Computed values

formula	space group	system	functional	work function [eV]
MgPt2Ti(103) surface	P4/mmm	-	r2SCAN	4.22
IrNaO4Y(101) surface	Pnma	-	r2SCAN	1.62
CuHgSe2(102) surface	I-42d	-	r2SCAN+rVV10	5.66
BaSb3Sr(101) surface	Pnna	-	r2SCAN+rVV10	3.40
La4SiO2	I4/mmm	(109) surface	r2SCAN	2.69
KNb2O6Ta2(001) surface	P4/mmm	-	r2SCAN	1.93
Mg3Ni2Ti(100) surface	Fd-3m	ISPIN = 1	r2SCAN	3.62
TaRhSi	Pnma	(012) surface	r2SCAN+rVV10	4.51